Calculated properties

Q: What does HISS give for V_N near the Si3N4/Si(001) interface (a-Si3N4 side, 2.4 Å from interface 1, site with 3 Si nearest neighbors) (remark: one site in one model; one charge is only metastable; includes a wider rearrangement of the stack; not converged with the cell's size; the same calculation in HSE06 missed its lab check)?
A: The Et − Ev (+1/0), Si is 1.77 eV.

Task: estimate the ωB97M-V//ωB97X-D3(BJ) result for gaseous IrF (name: iridium monofluoride) (remark: not checked against measurements; includes a large, rough spin-orbit shift).
Answer: vertical IE 9.39 eV, adiabatic ionization energy (AIE) 9.34 eV, VEA 1.42 eV, EA (adiabatic) 1.61 eV and vertical detachment energy of the anion 1.85 eV

Task: estimate the HSE06 result for the chlorine-on-oxygen substitutional defect in amorphous indium-gallium-zinc oxide (In:Ga:Zn molar ratio of 1:1:2) (mean across sites, EF at CBM, reservoirs ½Cl2 and ½O2) (remark: a learned potential made the glass; not checked against measurements; some of its traps are shallow in r2SCAN, and may ionise in a larger cell).
Answer: E_form, charge state -1 3.22 eV

Task: estimate the ωB97M-V//r²SCAN+rVV10 result for the reaction [I]* + HfCp(NMe2)3 → NMe2* + [I]Hf(C5H5)(NMe2)2 (HfCp(NMe2)3 = (cyclopentadienyl)tris(dimethylamido)hafnium) at a full inhibitor layer of iodoethane (bound by EtI → C2H5* + I*; 1.7 per nm²), less one molecule per cell, on amorphous HfO2 with 6.7×10¹⁴ OH/cm² (lateral cell area: 1.19 nm²) (remark: not checked against measurements; one patch of a glass that a learned potential made).
Answer: ETS relative to the separated reactants 0.25 eV and activation energy from the adsorbed state 1.78 eV

Q: What does PBE0-D3(BJ) on r²SCAN+rVV10 geometries give for one triplet O2 molecule in bond-switching model of amorphous SiO2 at normal density (remark: the same calculation in r2SCAN+rVV10 missed its lab check on average over such films; the glass is a bond-switching model; the search can miss sites where the gas takes an electron or reacts; in some cells a structure isn't fully relaxed)?
A: The migration barrier from the lowest-energy site to the highest saddle point on the most favorable path through the glass, median across 5 simulation cells is 0.82 eV.

Task: estimate the LAK on r²SCAN geometries result for an In atom (bonded to 5 O at 2.02 to 2.49 Å) in amorphous In-Ga oxide (In:Ga = 1:1) (defect-free, quenched sample 3) (remark: such values missed their lab check, which had only other elements; a learned potential made the glass).
Answer: quadrupole coupling constant C_Q of ¹¹⁵In 306 MHz

Q: What does DD-r²SCAN give for a substitutional Nb impurity at the Zr site (Nb_{Zr}) in m-ZrO2 (lowest-energy configuration for each charge state) (remark: the supercell may bias an open shell's anisotropy; not checked against measurements)?
A: The minimum principal component of the elastic dipole tensor for q = 0 (positive = expansive) is -5.2 eV, the intermediate principal elastic dipole component, charge 0 (sign convention: positive = expansive) is -2.6 eV and the maximum eigenvalue of the elastic dipole tensor Pij for q = 0 (positive = expansive) is -0.8 eV.

Task: estimate the CCSD(T)//ωB97X-D3(BJ) result for the process SiF(OH)(g) + e⁻ → Si(OH)(g) + F⁺(g) + 2e⁻ (remark: not checked against measurements).
Answer: Eth (thermochemical, 0 K) 23.86 eV

Task: estimate the HSE06 result for Fe interstitial impurity inside a free-standing trigonal-prismatic (2H) WSe2 monolayer.
Answer: thermodynamically stable charge state with the Fermi level at mid-gap 0.00 e, most positive stable charge state 1 e and lowest thermodynamically stable charge state -1 e

Task: estimate the r²SCAN result for an In atom (bonded to 6 O; 2.37 Å from the defect) at an O vacancy (charge +2; the missing O was bonded to 3 In and 1 Zn; nearest metals In at 1.8 Å, Zn at 2.2 Å, In at 2.4 Å, In at 2.6 Å and Zn at 3.3 Å) in amorphous InGaZnO4 cooled from the melt at 270 K/ps (remark: not checked against measurements; a learned potential made the glass; includes a lasting rearrangement of the glass; without the cell's charged background, about 0.2 eV higher per unit of positive charge; with the core hole its sign may differ).
Answer: ΔEB(In 1s, initial state) with respect to the pristine-film In average 0.06 eV and ΔEB(In 1s, initial state) with respect to the same site in the defect-free cell 0.15 eV

Q: What does PBE0-D3(BJ)/SMD//B3LYP-D4 give for Si–H bond cleavage in the silicon cluster model Si(SiH3)F2-H by HF2⁻ in aqueous solution (associative attack at 1 molar etchant, with 3 more water molecules included explicitly) (remark: this method missed its lab check; the change with temperature is unreliable)?
A: The base-10 logarithm of the per-bond Eyring rate in s⁻¹ at 80 °C and an etchant concentration of 1 mol L⁻¹ is 6.4.

Task: estimate the harmonic transition-state theory on RPBE//rev-vdW-DF2 result for the splitting of SiClN(CH3)2* into N(CH3)2* and SiCl* on the NiSi2(111) surface with silicon as the outermost layer.
Answer: log10 of the forward rate coefficient in s⁻¹ at 200 °C 11.4, log10 of the forward rate coefficient in s⁻¹ at 300 °C 11.8, log10 of the forward rate coefficient in s⁻¹ at 400 °C 12.1 and base-10 logarithm of the per-site reverse rate constant in s⁻¹ at 300 °C and unit coverages 10.4

Task: estimate the r²SCAN-D4//ωB97X-D3(BJ) result for the gas-phase dissociative electron attachment e⁻ + CoF → Co⁻ + F (remark: not checked against measurements; a ground state's spin is unsure).
Answer: Eth (thermochemical, 0 K) 3.78 eV

Q: What does r²SCAN give for Li2CdGe in Fm-3m, No. 225 (r2SCAN-optimized geometry) (remark: the lattice has imaginary phonons at 295 K in one or more functionals)?
A: The Fermi velocity averaged over the Fermi surface is 9.99 ×10⁵ m/s.

Q: What does r²SCAN+rVV10 give for the 8-formula-unit anatase TiO2 cell containing 2 Al_Ti and 1 oxygen vacancy (V_O) (single quasirandom supercell with P-1 symmetry at zero stress, a ≤ b along the ideal anatase axes) (remark: not checked against measurements; the anatase cell is partly reconstructed)?
A: The unit-cell edge length a is 3.404 Å, the lattice constant b is 3.623 Å, the c-axis length is 10.293 Å, the V/Z is 30.90 Å3 and the largest departure of a unit-cell angle from 90° is 12.6 °.

Q: What does rev-vdW-DF2 give for NbCl5 adsorbed on Ir(111), with a quarter layer of O in fcc hollows (2×2) (coverage 0.98 per nm², intact) (remark: partly dissociated, with a bond stretched by over 18%; at best metastable, as a reacted form is lower in r2SCAN+rVV10; a bond of the surface opens)?
A: The shortest bond from adsorbate Nb to surface O is 1.82 Å.

Q: What does PBEsol ΔSCF on r²SCAN+rVV10 geometries give for a Zr atom (bonded to 3 N and 5 C) of intact adsorbed ZrCp(NMe2)3 on bare Mo(110) (coverage 0.89 per nm²) (remark: not checked against measurements; less sure for a transition metal in a compound)?
A: The core-level Zr 3d5/2 binding-energy shift (relative to Zr bonded to 3 N and 5 C in gaseous ZrCp(NMe2)3, after adding the adsorbate-free surface's work function) is -0.30 eV.

Task: estimate the RPBE//rev-vdW-DF2 result for the reaction SiH2Cl2* → SiHCl2* + H* on Si-terminated C49-TiSi2(021) (axes a < c < b) (remark: not checked against measurements).
Answer: reaction energy for separately adsorbed reactants and products -0.62 eV

Task: estimate the r²SCAN+rVV10 result for the ligand transfer F* + SiCl3(CH3) → Cl* + SiFCl2(CH3), which hands Cl to a top Al atom (originally bonded to 2 O and 2 F) on amorphous Al2O3 (7.2 F nm⁻²) (lateral cell area of 1.11 nm²) (remark: one patch of a glass that a learned potential made; the surface is metastable, as it has a lower form).
Answer: Cl-Al separation at the saddle point (bond formed in the reaction) 2.34 Å, Si-F separation at the saddle point (bond formed in the reaction) 2.04 Å, r(Si-Cl) at the TS, bond broken 2.21 Å, r(F-Al) at the TS, bond broken 1.78 Å and ν_imag of the transition state (lower bound) 30 1/cm

Task: estimate the ωB97M-V//r²SCAN+rVV10 result for thiophene adsorbed on hydroxylated anatase TiO2(001), with 4.7 terminal OH per nm² (non-dissociative adsorption, θ = 0.78 nm⁻²) (remark: not checked against measurements; the real surface's reconstruction is left out).
Answer: adsorbate binding energy Eb (more negative = stronger binding) -0.59 eV

Q: What does r²SCAN-D4/SMD//B3LYP-D4 give for the aqueous cleavage of the Si-O bond of Si(OH)3-OSiH3 (a cluster model of SiO2) by NH2OH (by its O) (3 further explicit waters, etchant at 1 mol/L, associative path) (remark: this method missed its lab check)?
A: The reactant-complex free energy at 25 °C, referenced to the free reactants is 7.1 kJ/mol, the activation free energy from the separated reactants to the first transition state (Si–O bond formation) at 25 °C is 40.9 kJ/mol, the free energy of intermediate 1 (adduct) at 25 °C with respect to the separated reactants is 28.2 kJ/mol, the G_rel of intermediate 2 (adduct, 25 °C, reference: reactants at infinite separation) is 79.9 kJ/mol and the Gibbs free energy of the product complex relative to the separated reactants at 25 °C is 32.3 kJ/mol.

Q: What does LDA on r²SCAN+rVV10 geometries give for a Pca2_1 HfO2 (001) slab in vacuum (6 cation layers) (polar axis c, 1×2 cell, with 2 × (OH⁻ added on the positive face and H⁺ added on the negative face), doped with 1 Al for Hf and 1 interstitial H per 52 Å² cell, dopants in the outermost cation layer at the polarization's positive face) (remark: not checked against measurements; sensitive to the arrangement of H)?
A: The ΔE_vac(doped) − ΔE_vac(undoped) with ΔE_vac taken as positive minus negative polar face is -0.29 eV.

Task: estimate the HSE06 on r²SCAN+rVV10 geometries result for α-PbO2-type TiO2 with 2 Ga for Ti and 2 Cl for O in 8 formula units (lowest arrangement found, stress-free, space group P1) (remark: not checked against measurements; the α-PbO2-type cell is partly reconstructed; the α-PbO2-type cell's phonons weren't tested).
Answer: theoretical bandgap 3.93 eV

Task: estimate the GGA-PBEsol result for randomly distributed O interstitials in Ni2Al3 in P-3m1, No. 164 (12.0 for every 100 sites of the host lattice, starting from the site picked by a density functional theory search) (remark: the interstitials may not be on their most stable site; many interstitials left their starting site; not fully relaxed).
Answer: RMS atomic displacement from lattice sites 0.22 Å, largest principal strain against the perfect crystal at equal volume (in any cell, uncertain by up to 2 points) 2.7 %, average interstitial–Al coordination number 3 and average interstitial–Ni coordination number 1